Calculated properties

## Pd4NiPt (P1)
HSE06 results
theoretical band gap: 0.00 eV

## Zn2MnN3(100) surface (Cmc21, No. 36), slab thickness = 14.1 Å
HSE03 results
remark: not the ground state
theoretical band gap: 0.78 eV

## RuBiSb (P21/c), (110) surface, 8.7 Å film
HLE16 results
theoretical band gap: 0.00 eV

## Ga5AlTe6 (Cm, No. 8)
rVV10 results
remark: doubtful: it relaxed to a cell whose proportions differ from the given one's by over 8%
theoretical band gap: 0.00 eV

## Ga2Sc2La(100) surface (I4/mmm, No. 139), slab thickness = 4.4 Å
r2SCAN+SOC results
theoretical band gap: 0.00 eV

## Fe4Nb2Zr2AsP3 (Pm, No. 6)
HSE03 results
theoretical band gap: 0.00 eV

## CuPtSc(100) surface (I4mm, No. 107), slab thickness = 8.4 Å
HSEsol results
theoretical band gap: 0.00 eV

## BiF2Cl(001) surface (Cmcm, No. 63), slab thickness = 10.8 Å
HSE06 results
theoretical band gap: 4.57 eV

## Cu8Au3 (C2/m, No. 12)
PBEsol results
theoretical band gap: 0.00 eV

## Ga2AgPtSr(100) surface (P4/nmm, No. 129), slab thickness = 4.4 Å
PBEsol results
theoretical band gap: 0.00 eV

## ScMoO2 (R-3m), (10-10) surface, 8.7 Å film
HSE06 results
theoretical band gap: 0.00 eV

## SnGeS2Se2 (Cm, No. 8), 2D sheet, thickness 1 layer
TM results
theoretical band gap: 0.63 eV

## Mo3MnGa2C2 (P3m1), (11-20) surface, 6.0 Å film
HSE06 results
theoretical band gap: 0.00 eV

## NiCoSc10 (P-1, No. 2)
PBEsol results
theoretical band gap: 0.00 eV

## CoIr4Ru4, thin film exposing the (100) face, roughly 8 angstroms thick, using the ordered phase's crystallographic axes, outermost iridium atoms replaced by platinum
HSE06 results
theoretical band gap: 0.00 eV

## SnAg2Au(100) surface (I-4m2, No. 119), slab thickness = 6.5 Å
HSE06 results
theoretical band gap: 0.00 eV